Task: estimate the optPBE-vdW result for Zr8CrFe2Pt in C222, no. 21 (remark: doubtful: it includes the strain energy of another functional's geometry).
Answer: formation energy referenced to the C222 phases of Zr8Fe3Pt and Zr8Cr3Pt 7.097 meV/atom